The (0001) surface of hexagonal Ru2Mo (P63/mmc) (6.5 Å thick film) was studied in r2SCAN, where its average distance from each atom to its closest neighbor equals 2.607 Å, its separation of the film's two opposite outermost atomic planes equals 4.144 Å and its minimum interatomic distance equals 2.607 Å.

Within r2SCAN, the (001) surface of RhPtPd4 (C2/m) (8.4 Å film) is found to have an average distance from each atom to its closest neighbor of 2.693 Å, a separation of the film's two opposite outermost atomic planes of 6.604 Å and a minimum interatomic distance of 2.673 Å.

The (11-20) surface of TlSbTeO6 (P312) (5.3 Å film) was studied in r2SCAN, where its average distance from each atom to its closest neighbor equals 1.934 Å, its separation of the film's two opposite outermost atomic planes equals 5.168 Å and its minimum interatomic distance equals 1.793 Å.

Within r2SCAN, the (10-10) surface of ReB2-type RuB2 (P63/mmc) (10.0 Å film) is found to have an average distance from each atom to its closest neighbor of 1.917 Å, a separation of the film's two opposite outermost atomic planes of 8.151 Å and a minimum interatomic distance of 1.737 Å.

Within r2SCAN, the (110) surface of tetragonal Al3Sc2La (P4/mmm) (12.2 Å thick film) is found to have an average distance from each atom to its closest neighbor of 2.960 Å, a separation of the film's two opposite outermost atomic planes of 10.44 Å and a minimum interatomic distance of 2.877 Å.

Within r2SCAN, the (110) surface of tetragonal GaZn2Ag (P4/mmm) (7.2 Å thick film) is found to have an average distance from each atom to its closest neighbor of 2.700 Å, a separation of the film's two opposite outermost atomic planes of 5.034 Å and a minimum interatomic distance of 2.655 Å.

Within HSE06, the (10-10) surface of rhombohedral CsIBr2 (R-3m) (14.8 Å thick film) is found to have an average distance from each atom to its closest neighbor of 2.961 Å, a separation of the film's two opposite outermost atomic planes of 13.64 Å and a minimum interatomic distance of 2.625 Å.

Within r2SCAN+D3(BJ), a free-standing 2D crystal of hexagonal TaTe2 (P-6m2) (4-layer-thick film) is found to have an average distance from each atom to its closest neighbor of 2.792 Å, a z_max − z_min of the atomic positions of 24.41 Å and a mean interlayer distance of 6.927 Å.

The (110) surface of tetragonal Ga2ZnIr3 (P4/mmm) (8.5 Å thick film) was studied in r2SCAN, where its average distance from each atom to its closest neighbor equals 2.551 Å, its separation of the film's two opposite outermost atomic planes equals 6.741 Å and its minimum interatomic distance equals 2.500 Å.

Within r2SCAN, the (11-20) surface of 1T-PdSe2 (5.6 Å thick film) is found to have an average distance from each atom to its closest neighbor of 2.459 Å, a separation of the film's two opposite outermost atomic planes of 3.408 Å and a minimum interatomic distance of 2.421 Å.

Within r2SCAN, the (10-10) surface of hexagonal Al3ZnTi2 (P63/mmc) (4.4 Å thick film) is found to have an average distance from each atom to its closest neighbor of 2.588 Å, a separation of the film's two opposite outermost atomic planes of 3.305 Å and a minimum interatomic distance of 2.456 Å.

A (100) slab of IrFe3 (t_film ≈ 8 Å, surface ∥ parent {0001}_hex, Ru replacing the outermost Fe) was studied in PBEsol, where its average distance from each atom to its closest neighbor equals 2.479 Å, its z_max − z_min of the atomic positions equals 6.151 Å and its nearest-neighbor distance between a substituted site and the rest of the film equals 2.493 Å.